Compound	Space group	Theory	Lowest Γ-point phonon frequency excluding acoustic modes (imaginary reported as negative) [1/cm]
CaTiS3	P4mm	SevenNet-0 (machine-learned potential)	25.49